Calculated properties

* gaseous InH2(NH2), name: amidodihydridoindium: binary-encounter-Bethe (BEB) theory on G0W0 levels//ωB97X-D3(BJ) (remark: not checked against measurements) Maxwellian-averaged ionization rate coefficient at an electron temperature of 2 eV 2.9e-16 m³/s, Maxwellian-averaged ionization rate coefficient at an electron temperature of 3 eV 2.1e-15 m³/s, Maxwellian-averaged ionization rate coefficient at an electron temperature of 5 eV 1.3e-14 m³/s, Maxwellian-averaged ionization rate coefficient at an electron temperature of 10 eV 6e-14 m³/s
* gaseous TiCl2(OEt), name: dichloro(ethoxo)titanium: binary-encounter-Bethe (BEB) theory on Hartree-Fock orbitals with an ωB97M-V threshold (remark: not checked against measurements) Maxwellian-averaged ionization rate coefficient at an electron temperature of 2 eV 2.6e-16 m³/s, Maxwellian-averaged ionization rate coefficient at an electron temperature of 3 eV 2.4e-15 m³/s, Maxwellian-averaged ionization rate coefficient at an electron temperature of 5 eV 1.8e-14 m³/s